Formula & Symmetry & Case & Method & Remark & Result \\
\hline
cubic ZnPb$_{3}$Si$_{2}$ & Pn$\bar{3}$m & - & WC & - & V/N 26.1 A^3/atom \\
Pt$_{3}$Cu & - & film with its surfaces parallel to the (110) planes, ~10 Å slab cut parallel to {100} of the cubic parent structure, with Ti occupying the outermost Pt sites & PBEsol & - & electronic DOS in a window of about ±0.2 eV centered on the Fermi energy 0.927 states/eV per atom; spin polarization ratio near the Fermi energy 14.91 %; largest local magnetic moment (spin contribution) 1.112 Bohr magnetons \\
tetragonal Cs$_{2}$SbOF$_{5}$ & I4mm & neutral vacancy on the Cs sublattice, supercell of 36 atoms & PBEsol & - & net μ$_{spin}$ per cell 1 Bohr magnetons; largest local magnetic moment (spin contribution) 0.240 Bohr magnetons \\
Zr4GeC2S & P-6m2 & (11-20) surface, 6.7 Å film & r2SCAN & - & work function φ 3.08 eV \\
cubic BaB$_{6}$(311) & Pm$\bar{3}$m & film thickness 5.1 Å & HSE06 & - & theoretical minimum direct band gap 0.454 eV \\
cubic NaPt$_{3}$O$_{4}$ & Pm$\bar{3}$n & substitutional C on the O site, sublattice concentration 1/16 & r2SCAN & - & unit-cell edge length a 5.709 Å; average of the 3 shortest interatomic distances from the doping site 1.910 Å; ΔV$_{atom}$/V$_{atom}$ 0.476 % \\
Au6In2BiSb3 & Pm & - & optB88-vdW & doubtful: it includes the strain energy of another functional's geometry & E$_{f}$ 0.01 eV/atom \\
Sc5CO5 & C2/m & (100) surface, 4.7 Å film & r2SCAN & - & surface energy γ 2.74 J/m^2 \\
hexagonal NbPtCu(11$\bar{2}$0) & P$\bar{6}$m2 & film thickness 6.5 Å & MACE-MPA-0 (machine-learned potential) & - & surface energy γ 1.90 J/m^2 \\
monoclinic La$_{6}$AgAuO$_{12}$ & C2/m & - & r2SCAN & doubtful: two programs disagree under PBEsol & average bond length from Au to its 4 closest atoms 2.009 Å \\
Ta$_{4}$W & - & film with its surfaces parallel to the (100) planes, parent-cubic {210} orientation, with a thickness of about 7 Å & PBEsol & - & electronic DOS in a window of about ±0.2 eV centered on the Fermi energy 0.969 states/eV per atom \\
PdTe2O5 & C2/c & Se substituting for Te, 1 in 8 & rev-vdW-DF2 & - & theoretical largest energy gap near the Fermi level 0.763 eV; theoretical energy gap between occupied and unoccupied states 0.763 eV \\
NpAu2Si2 & I4/mmm & (100) surface, 4.2 Å film & PBEsol & - & surface energy γ 1.36 J/m^2 \\
rhombohedral Sc$_{4}$Ir$_{2}$Pt & R$\bar{3}$m & - & MS2 & - & electronic DOS in a window of about ±0.4 eV centered on the Fermi energy 0.505 states/eV per atom \\
LuVO$_{4}$ & - & film with its surfaces parallel to the (001) planes, approximately 8 Å thick, indexed in the ordered unit cell, with S on the outermost O sites & PBEsol & - & theoretical band gap 0.97 eV \\
antiperovskite Ba3SnO & Pm-3m & - & PBEsol & - & polycrystalline longitudinal sound velocity 3.704 km s⁻¹; transverse acoustic velocity v$_{T}$ in polycrystalline form 2.215 km s⁻¹; θ$_{D}$^el 230.4 K \\